{"compound": "F6Na2Nb", "space_group": "No. 136", "system": "vanadium at the Nb position, sublattice concentration 1/4", "method": "DFT (PBEsol)", "density of states within about 0.4 eV of the Fermi energy [states/eV per atom]": 0.421, "spin polarisation near the Fermi level [%]": 85.56, "net spin magnetisation per cell [μ_B]": 4, "maximum atom-resolved spin moment [μ_B]": 1.355}
{"compound": "MgAg2GeO4", "space_group": "I-4", "system": "(100) surface, 7.5 Å film", "method": "DFT (r2SCAN)", "γ_surf [J/m2]": 1.06}
{"compound": "Bi2InY", "space_group": "No. 123", "method": "r2SCAN+rVV10", "density of states within about 0.2 eV of the Fermi energy [states/eV per atom]": 0.480, "mean Fermi speed [10⁵ m/s]": 7.256}
{"compound": "Al2CuO4 spinel", "system": "neutral Cu-on-Al antisite defect (Cu_Al), 28-atom simulation cell", "method": "DFT (r2SCAN)", "density of states within about 0.4 eV of the Fermi energy [states/eV per atom]": 0.315, "spin polarisation near the Fermi level [%]": -83.40, "net spin magnetisation per cell [μ_B]": 6, "maximum atom-resolved spin moment [μ_B]": 0.884}